First-principles data

(100)-oriented AuBaMg$_{2}$Si surface (I4mm, #107), 9.1 Å film | HSE (remark: doubtful: it includes the strain energy of another functional's geometry) | specific surface energy 0.87 J/m2
(11-20)-oriented Cu$_{2}$Ga$_{2}$ScY surface (P-3m1, #164), 4.2 Å film | HSE (remark: doubtful: it includes the strain energy of another functional's geometry) | specific surface energy 1.51 J/m2
(010)-oriented CuGe$_{4}$La$_{2}$Pt surface (Amm2, #38), 4.3 Å film | r²SCAN | specific surface energy 1.10 J/m2
(010)-oriented LuO$_{4}$W surface (P2/c, #13), 5.5 Å film | HSE (remark: doubtful: it includes the strain energy of another functional's geometry) | specific surface energy 0.78 J/m2
(110)-oriented Ag$_{2}$GeHgS$_{2}$Te$_{2}$ surface (Fmm2, #42), 6.0 Å film | HSE (remark: doubtful: it includes the strain energy of another functional's geometry) | specific surface energy 0.17 J/m2
MnFe4PtNi4 (P4mm), (110) surface, 5.4 Å film | SevenNet-l3i5 (machine-learned potential) | specific surface energy 2.15 J/m2
(001)-oriented ClTl surface (Fm-3m, #225), 12.7 Å film | DFT-LDA (remark: doubtful: it includes the strain energy of another functional's geometry) | specific surface energy 0.13 J/m2
Zr2AuAg (P4mm), (110) surface, 9.8 Å film | optB88-vdW (remark: doubtful: it includes the strain energy of another functional's geometry) | specific surface energy 1.61 J/m2
(100)-oriented CdHgS$_{2}$ surface (Pna2$_{1}$, #33), 10.8 Å film | PET-MAD-S 1.6 (machine-learned potential) | specific surface energy 0.31 J/m2
(010)-oriented Na$_{2}$Ni$_{2}$S$_{4}$Ti surface (C2/m, #12), 3.5 Å film | HSE (remark: doubtful: it includes the strain energy of another functional's geometry) | specific surface energy 0.17 J/m2
Co4PdNi (Amm2), (010) surface, 7.6 Å film | HISS (remark: doubtful: it includes the strain energy of another functional's geometry) | specific surface energy 1.07 J/m2
TiTa2Mo6 (P-31m), (11-20) surface, 7.7 Å film | r²SCAN | specific surface energy 3.10 J/m2